Computed values

NaAg3Ge2S6 (P1, #1) was studied in DFT (r2SCAN), where its conduction-band effective mass equals 0.24 mₑ.
Within DFT (PBEsol), ilmenite-type calcium stannate is found to have a bulk modulus B0 of 121 GPa. As measured, CaSnO3 (GdFeO3-type perovskite, Pnma) has a bulk modulus of 163 GPa (isothermal, from high-pressure compression).
A substitutional indium impurity at the tantalum site in TaSnSe4 (P-3m1, #164) (sublattice concentration 1/4) was studied in PET-OMat-S (machine-learned potential) (remark: doubtful: it includes the strain energy of another functional's geometry), where its substitution energy equals 0.8 eV.
The (010) surface plane of TaVO5 (P2_1/m, #11) (9.3 Å slab) was studied in hybrid DFT (HSE06), where its calculated min. direct gap equals 2.593 eV.
The (11-20) surface plane of BaSi2 (barium disilicide) (P6/mmm, #191) (4.1 Å slab) was studied in DFT-LDA (remark: doubtful: it includes the strain energy of another functional's geometry), where its surface formation energy equals 0.7 J/m².
The (11-20) surface plane of 1H-CaAlSi (10.5 Å slab) was studied in DFT (PBE), where its E_vac − EF equals 4.1 eV.
Within DFT (PBEsol), a film, in (001) orientation, of Au3Ag2 (~7 Å slab cut parallel to {110} of the cubic parent structure, with Zn occupying the outermost Ag sites) is found to have an E_vac − EF of 4.1 eV.
Within PBE+D3(BJ), a two-dimensional crystal of ordered YCI0.5Br0.5 (Cm, #8) (2-layer slab) is found to have an electronic density of states near the Fermi level (within about 0.2 eV) of 0.281 states/eV per atom.
The (11-20) surface of GaAlN2 (P3m1) (9.5 Å film) was studied in HSE06@PBE, where its calculated band gap Eg equals 3.5 eV.
Within MACE-MPA-0 (machine-learned potential), TiWCN (P3m1) is found to have an elastic stiffness c44 of 23.37 GPa and a νH of 0.382.
Within RPBE, the (001) surface plane of ordered Al0.5Ga0.5P (Pmmn, #59) (7.2 Å slab) is found to have an E_vac − EF of 4.9 eV.
Within DFT (PBE), the (001) surface plane of CoSbS (cobalt antimony sulfide) (P2_13, #198) (8.8 Å slab) is found to have an electron affinity of 4.6 eV.
Within DFT (PBE), Cd2Zn2PbGeO8 (Pmm2, #25) is found to have a formation enthalpy of -1.2 eV atom⁻¹.
A film, in (100) orientation, of HfO2 (hafnia) (thickness of about 10 Å, with substitution of the outermost O by Se) was studied in r2SCAN+rVV10, where its ionization potential equals 5.6 eV.
Zn6Se3TeS2 (P2, #3) was studied in MACE-MPA-0 (machine-learned potential), where its G_VRH equals 27.28 GPa, its Young's modulus E in the Hill approximation equals 71.17 GPa, its highest Γ-point phonon frequency of the simulation cell equals 254.5 cm-1, its formation energy referenced to the P2 phases of Zn2SeTe and Zn2SeS equals 12.85 meV/atom, its νH equals 0.304 and its polycrystalline longitudinal elastic wave velocity vl equals 4.267 km s⁻¹.
A neutral vacant selenium site (site 1 of 3) in a sheet of ordered Sb2S0.5Se2.5 (supercell size: 20 atoms) was studied in DFT (PBE), where its E_vac − EF equals 4.7 eV.
Within DFT (PBEsol), a neutral vacant chlorine site in vacancy-ordered double perovskite cesium tin(IV) chloride (supercell size: 36 atoms) is found to have a net spin magnetisation per cell of 0.997 μB and a maximum local spin moment of 0.304 μB.
A two-dimensional crystal of ZrSSe (C2/m, #12) (2-layer slab) was studied in HSE06@PBE, where its calculated min. direct gap equals 1.678 eV.
Neutral antisite carbon on the silicon sublattice in ZrSiC2 (R3m, #160) (supercell size: 28 atoms) was studied in DFT (PBEsol), where its calculated largest spacing between adjacent energy levels near the Fermi level equals 0.816 eV and its calculated HOMO-LUMO gap equals 0.816 eV.
Within DFT (PBE), MoV3O8 (Cm) is found to have a mean nearest-neighbor distance dNN(V) of 1.792 Å.
A two-dimensional crystal of SnSTe (Pm, #6) (1 ML) was studied in DFT-LDA (remark: doubtful: it includes the strain energy of another functional's geometry), where its formation enthalpy equals -0.2 eV atom⁻¹.
Within HSE06@PBE, a two-dimensional crystal of GeP (germanium phosphide) (C2/m, #12) (2-layer slab) is found to have an electron affinity of 3.9 eV.
The (11-20) surface of Ga2NP (P3m1) (7.0 Å film) was studied in PBEsol+D3(BJ), where its ionization potential equals 5.4 eV.
Co3NiGeSi3 (Pm) was studied in DFT (PBE) (remark: doubtful: it includes the strain energy of another functional's geometry), where its formation enthalpy equals -0.4 eV atom⁻¹.